Computed values

tetragonal WSi2, dilute-limit Cr incorporation; r2SCAN; heat of solution of Cr -0.53 eV; heat of solution of Cr at saturation 0.27 eV; change of volume by one atom of Cr -4.3 Å³
TaCd7Zn8Sn16Sb32 in P-4; HSE06; theoretical band gap 0.00 eV
ordered Cd0.5Zn0.5Te0.25Se0.75 in C2; an optimally tuned hybrid (PBE-based, with a spin-orbit correction); theoretical excess of the least direct gap over the band gap, by the optimally tuned hybrid 0.00 eV
PdAg3 in I4/mmm, (213) slab; r2SCAN; work function 4.38 eV
Mn2CoB2 in P4/mbm, elements: metals; r2SCAN; energy of the cheapest swap of two unlike atoms 1.46 eV
Ca3N2 in Ia-3, (111) slab; r2SCAN; surface energy 0.78 J/m2
NiInO3 in Pnma; r2SCAN; net magnetic moment 0.20 μB/atom
Ag2CdGeTe2Se2 in C2, (100) slab; r2SCAN; ionization energy 5.08 eV
HfNb4Sb4 in I4/m, (210) slab; PBEsol; surface energy 1.22 J/m2
SrPtTeO6 in P312; r2SCANh; theoretical band gap 3.73 eV
ordered Mg0.8Hg0.2S in R3m; r2SCAN+rVV10; bulk modulus 61 GPa
Bi2InO4F in P4/mmm; r2SCAN; formation energy -1.65 eV/atom
ScPtCd in P-62m; r2SCAN; volume 19.3 Å³/atom
ScPd7Si2 in I4/mmm; r2SCAN; volume 15.4 Å³/atom
RuIn3 in P42/mnm; r2SCAN; bulk modulus 94 GPa
SiTe in R3m, (0001) surface; r2SCAN+rVV10; surface energy 0.36 J/m2